First-principles data

amorphous In-Zn mixed oxide with a molar In-to-Zn ratio of 1:5, Zn atom (bonded to 4 O; 3.36 Å from the defect) at interstitial H (charge -1; as H on metal; nearest metals Zn at 1.6 Å, In at 2.1 Å, Zn at 2.6 Å, Zn at 3.2 Å and Zn at 3.2 Å) by LAK on r2SCAN geometries (remark: such values missed their lab check; a learned potential made the glass; usually not the lowest form at this charge) -> ⁶⁷Zn quadrupole coupling constant (C_Q) -14.0 MHz
low-density a-InGaZnO4 model with ρ = 5.24 g·cm⁻³, Zn atom (bonded to 5 O; 3.95 Å from the defect) at an O vacancy holding two H (charge 0; as two H on metals; the missing O was bonded to 2 In and 2 Zn; nearest metals In at 1.9 Å, In at 2.2 Å, Zn at 2.3 Å, Zn at 2.3 Å and Ga at 3.4 Å) by r²SCAN (remark: such values missed their lab check; a learned potential made the glass) -> ⁶⁷Zn quadrupole coupling constant (C_Q) 13.1 MHz, electric field gradient asymmetry parameter 0.85
amorphous phase of In-Ga-Zn-O with 1:1:2 cation stoichiometry, Zn atom (bonded to 5 O at 1.99 to 2.18 Å), defect-free, melt-quenched sample 3 by HSE06 on r2SCAN geometries (remark: such values missed their lab check; a learned potential made the glass) -> ⁶⁷Zn quadrupole coupling constant (C_Q) 22.9 MHz
amorphous In-Ga-Zn oxide (In:Ga:Zn = 5:1:6), Zn atom (bonded to 5 O; 3.88 Å from the defect) at interstitial H (charge -1; as H on metal; nearest metals Ga at 1.6 Å, Ga at 2.4 Å, Zn at 2.4 Å, Zn at 2.9 Å and In at 3.2 Å) by HSE06 on r2SCAN geometries (remark: such values missed their lab check; a learned potential made the glass; usually not the lowest form at this charge; the sign means little, as η is near 1) -> ⁶⁷Zn quadrupole coupling constant (C_Q) -26.9 MHz
amorphous In-Zn mixed oxide with a molar In-to-Zn ratio of 1:3, Zn atom (bonded to 4 O; 3.88 Å from the defect) (the lower in coupling of 2 such) at an O vacancy (charge 0; the missing O was bonded to 1 In and 3 Zn; nearest metals Zn at 1.4 Å, Zn at 1.8 Å, In at 2.0 Å, Zn at 2.5 Å and Zn at 3.1 Å) by r²SCAN (remark: such values missed their lab check; a learned potential made the glass; the structure isn't a minimum in HSE06) -> ⁶⁷Zn quadrupole coupling constant (C_Q) -22.1 MHz, electric field gradient asymmetry parameter 0.56
amorphous phase of In-Ga-Zn-O with 1:1:4 cation stoichiometry, Zn atom (with a share of the trapped electrons; neighbours O at 1.96, 1.99 and 2.04 Å; nearest metal Zn at 2.48 Å; 2.11 Å from the defect) at an O vacancy holding one H (charge -1; as H on metal; the missing O was bonded to 1 In, 1 Ga and 2 Zn; nearest metals Zn at 1.6 Å, In at 1.6 Å, Zn at 2.1 Å, Zn at 2.4 Å and Ga at 2.9 Å) by LAK on r2SCAN geometries (remark: such values missed their lab check; a learned potential made the glass; it may ionize in a larger cell; metals trap two of the electrons, and in HSE06 such forms are almost never as stable as charge +1) -> ⁶⁷Zn quadrupole coupling constant (C_Q) 27.8 MHz, electric field gradient asymmetry parameter 0.13
amorphous Ga-Zn oxide (Ga:Zn = 1:1), Zn atom (bonded to 4 O; 2.65 Å from the defect) at an O vacancy holding one H (charge +1; as H on metal; the missing O was bonded to 1 Ga and 3 Zn; nearest metals Zn at 1.7 Å, Zn at 1.8 Å, Zn at 2.6 Å, Ga at 3.2 Å and Ga at 3.2 Å) by HSE06 on r2SCAN geometries (remark: such values missed their lab check; a learned potential made the glass; includes a lasting rearrangement of the glass) -> ⁶⁷Zn quadrupole coupling constant (C_Q) 29.0 MHz
amorphous phase of In-Ga-Zn-O with 1:3:6 cation stoichiometry, Zn atom (bonded to 4 O; 3.34 Å from the defect) at an O vacancy (charge 0; the missing O was bonded to 2 In, 1 Ga and 1 Zn; nearest metals Zn at 1.8 Å, In at 1.8 Å, Ga at 2.3 Å, In at 2.6 Å and Zn at 3.3 Å) by r²SCAN (remark: such values missed their lab check; a learned potential made the glass; it may ionize in a larger cell) -> ⁶⁷Zn quadrupole coupling constant (C_Q) 20.7 MHz, electric field gradient asymmetry parameter 0.61
amorphous Ga-Zn oxide (Ga:Zn = 1:5), Zn atom (bonded to 4 O; 3.69 Å from the defect) at an O vacancy (charge +2; the missing O was bonded to 1 Ga and 3 Zn; nearest metals Zn at 2.1 Å, Zn at 2.2 Å, Zn at 2.3 Å, Ga at 2.4 Å and Zn at 3.5 Å) by LAK on r2SCAN geometries (remark: such values missed their lab check; a learned potential made the glass; includes a lasting rearrangement of the glass) -> ⁶⁷Zn quadrupole coupling constant (C_Q) 20.4 MHz
amorphous Ga-Zn mixed oxide with a molar Ga-to-Zn ratio of 1:2, Zn atom (bonded to 4 O at 1.96 to 2.12 Å), defect-free, melt-quenched sample 1 by r2SCAN with semicore states (remark: such values missed their lab check; a learned potential made the glass) -> ⁶⁷Zn quadrupole coupling constant (C_Q) 5.3 MHz
amorphous Ga-Zn mixed oxide with a molar Ga-to-Zn ratio of 2:1, Zn atom (bonded to 4 O; 3.80 Å from the defect) at an O vacancy (charge 0; the missing O was bonded to 3 Ga; nearest metals Ga at 1.4 Å, Ga at 1.6 Å, Ga at 2.3 Å, Zn at 3.2 Å and Ga at 3.3 Å) by LAK on r2SCAN geometries (remark: such values missed their lab check; a learned potential made the glass) -> ⁶⁷Zn quadrupole coupling constant (C_Q) 31.8 MHz
amorphous In-Ga-Zn oxide (In:Ga:Zn = 4:2:3), Zn atom (bonded to 4 O at 1.92 to 2.02 Å), defect-free, quenched sample 4 by r²SCAN (remark: such values missed their lab check; a learned potential made the glass) -> ⁶⁷Zn quadrupole coupling constant (C_Q) 35.4 MHz, electric field gradient asymmetry parameter 0.55
amorphous phase of In-Ga-Zn-O with 2:1:2 cation stoichiometry, Zn atom (bonded to 4 O; to 5 O without the defect; 3.98 Å from the defect) at an O vacancy holding two H (charge 0; as two H on metals; the missing O was bonded to 2 In and 2 Zn; nearest metals In at 2.2 Å, In at 2.2 Å, Zn at 2.6 Å, Zn at 3.1 Å and In at 3.7 Å) by LAK on r2SCAN geometries (remark: such values missed their lab check; a learned potential made the glass) -> ⁶⁷Zn quadrupole coupling constant (C_Q) 29.3 MHz
amorphous phase of In-Ga-Zn-O with 3:1:2 cation stoichiometry, Zn atom (bonded to 5 O; to 4 O without the defect; 3.55 Å from the defect) at interstitial H (charge -1; as H on metal; nearest metals Ga at 1.6 Å, Zn at 2.1 Å, In at 3.1 Å, Zn at 3.2 Å and In at 3.3 Å) by LAK on r2SCAN geometries (remark: such values missed their lab check; a learned potential made the glass; usually not the lowest form at this charge; includes a lasting rearrangement of the glass; the sign means little, as η is near 1) -> ⁶⁷Zn quadrupole coupling constant (C_Q) 18.7 MHz
amorphous In-Ga-Zn oxide (In:Ga:Zn = 1:3:2), Zn atom (bonded to 4 O; 2.40 Å from the defect) at interstitial H (charge -1; as a hydroxyl; nearest metals Zn at 2.4 Å, Zn at 2.5 Å, Ga at 2.5 Å, Zn at 2.8 Å and In at 3.1 Å) by LAK on r2SCAN geometries (remark: such values missed their lab check; a learned potential made the glass; metals trap two of the electrons, and in HSE06 such forms are almost never as stable as charge +1; includes a lasting rearrangement of the glass; the sign means little, as η is near 1) -> ⁶⁷Zn quadrupole coupling constant (C_Q) 17.2 MHz